Computed values

crystal, system, method, remark, thermodynamic threshold (T = 0 K) [eV]
gas-phase ion-pair formation e⁻ + Te(tBu)2 → Te(tBu)⁻ + tBu⁺ + e⁻, -, B2GP-PLYP-D3(BJ)//ωB97X-D3(BJ), not checked against measurements, 6.89
capture of a free electron by vapor-phase ScCl3(CO) with dissociation to ScCl3⁻ + CO, -, B2GP-PLYP-D3(BJ)//ωB97X-D3(BJ), not checked against measurements, -1.05
gas-phase dissociative electron attachment e⁻ + Hdmamp → CH3C(CH2)(CH3)OH + NMe2⁻, parent molecule: 1-dimethylamino-2-methyl-2-propanol, B2GP-PLYP-D3(BJ)//ωB97X-D3(BJ), not checked against measurements, 2.83
ionizing collision of an electron with a free CCl2Br2 molecule producing CCl2Br + Br⁺ + 2e, -, PBE0-D3(BJ)//ωB97X-D3(BJ), -, 13.89
gas-phase dissociative electron attachment e⁻ + AlCl(OiPr) → AlCl⁻ + OiPr, -, r2SCAN-D4//ωB97X-D3(BJ), not checked against measurements, 2.69
gas-phase dissociative electron attachment e⁻ + Si(GeH3)(OMe)3 → Si(GeH3)(OMe)2 + OCH3⁻, -, ωB97M-V//ωB97X-D3(BJ), not checked against measurements, 3.59
gas-phase dissociative electron attachment e⁻ + IrMe3 → IrMe2 + CH3⁻, -, B2GP-PLYP-D3(BJ)//ωB97X-D3(BJ), not checked against measurements, 2.76
the gas-phase dissociative electron attachment e⁻ + MnOCl2 → MnOCl + Cl⁻, -, PBE0-D3(BJ)//ωB97X-D3(BJ), not checked against measurements, -0.69
"dissociative ionization channel e⁻ + CF3CH2CHF2 → CF3CH2⁺ + CHF2 + 2e⁻ (gas phase, rearranged cation)", "parent molecule: 1,1,1,3,3-pentafluoropropane", ωB97M-V//ωB97X-D3(BJ), -, 12.94
gas-phase electron-impact dissociative ionization AlF + e⁻ → F⁺ + Al + 2e⁻, -, CCSD(T)//ωB97X-D3(BJ), not checked against measurements, 24.28
"e + ZrHCl3 → H + ZrCl3+ + 2e (dissociative ionization, gas phase)", -, ωB97M-V//ωB97X-D3(BJ), not checked against measurements, 10.80
gas-phase dissociative electron attachment e⁻ + SiH3(OSiMe3) → SiH3⁻ + OSiMe3, -, r2SCAN-D4//ωB97X-D3(BJ), not checked against measurements, 3.89
dissociative electron attachment to gas-phase WO2F yielding WO2⁻ + F, -, r2SCAN-D4//ωB97X-D3(BJ), not checked against measurements, 4.26
electron-induced dipolar dissociation of gaseous SiH2ClI into I⁻ and SiH2Cl⁺, -, CCSD(T)//ωB97X-D3(BJ), not checked against measurements, 8.03
electron-induced dipolar dissociation of gaseous CHClBr into Cl⁻ and CHBr⁺, -, B2GP-PLYP-D3(BJ)//ωB97X-D3(BJ), not checked against measurements, 9.01
gas-phase EI fragmentation pathway Mn(CO)5 + e⁻ → [Mn(CO)4]⁺ + CO + 2e⁻, -, ωB97M-V//ωB97X-D3(BJ), not checked against measurements; far from the other functionals; a ground state's spin is unsure, 8.18
the gas-phase dissociative electron attachment e⁻ + CHClBr → CHBr + Cl⁻, -, ωB97M-V//ωB97X-D3(BJ), not checked against measurements; a ground state's spin is unsure, 0.07
electron-induced dipolar dissociation of gaseous OsOCl3 into O⁻ and OsCl3⁺, -, B2GP-PLYP-D3(BJ)//ωB97X-D3(BJ), not checked against measurements, 12.70
"e + PdCl2 → Cl + PdCl+ + 2e (dissociative ionization, gas phase)", -, CCSD(T)//ωB97X-D3(BJ), not checked against measurements, 11.96
gas-phase dissociative ionization e⁻ + ZnEt(NHMe) → Zn(NHMe) + C2H5⁺ + 2 e⁻, -, r2SCAN-D4//ωB97X-D3(BJ), not checked against measurements, 11.00
gas-phase dissociative electron attachment e⁻ + SeHMe → SeH + CH3⁻, -, CCSD(T)//ωB97X-D3(BJ), not checked against measurements, 2.57
the gas-phase dissociative electron attachment e⁻ + SiMe2(SiH3) → SiMe2⁻ + SiH3, -, ωB97M-V//ωB97X-D3(BJ), not checked against measurements, 1.83
electron-induced dipolar dissociation of gaseous InCl2I into I⁻ and InCl2⁺, -, PBE0-D3(BJ)//ωB97X-D3(BJ), not checked against measurements, 7.77
gas-phase ion-pair formation e⁻ + GaBr3(PMe3) → GaBr3⁻ + PMe3⁺ + e⁻, -, ωB97M-V//ωB97X-D3(BJ), not checked against measurements, 7.26
gas-phase dissociative ionization e⁻ + TeCl(OMe) → Te(OMe) + Cl⁺ + 2 e⁻, -, ωB97M-V//ωB97X-D3(BJ), not checked against measurements, 15.71
the gas-phase dissociative electron attachment e⁻ + CH2SiH3 → SiH3CH⁻ + H, parent molecule: silylmethyl radical, PBE0-D3(BJ)//ωB97X-D3(BJ), not checked against measurements, 3.24
capture of a free electron by vapor-phase V(OH)2 with dissociation to V(OH)⁻ + OH, -, CCSD(T)//ωB97X-D3(BJ), not checked against measurements, 4.56
electron-impact dissociative attachment of SiH2(NH2) gas forming SiH(NH2) and H⁻, -, CCSD(T)//ωB97X-D3(BJ), not checked against measurements, 1.43
"e + AsO2F → O + AsOF+ + 2e (dissociative ionization, gas phase)", -, r2SCAN-D4//ωB97X-D3(BJ), not checked against measurements, 14.02
the gas-phase dissociative ionization e⁻ + CH2C≡CH → C2H⁺ + CH2 + 2 e⁻, parent molecule: propargyl radical, ωB97M-V//ωB97X-D3(BJ), not checked against measurements, 17.87
dissociative electron attachment to gas-phase CHF=CH forming C2HF⁻ + H, parent molecule: 2-fluorovinyl radical, B2GP-PLYP-D3(BJ)//ωB97X-D3(BJ), not checked against measurements, 2.26
electron-induced dipolar dissociation of gaseous CrF3 into F⁻ and CrF2⁺, -, r2SCAN-D4//ωB97X-D3(BJ), not checked against measurements, 11.21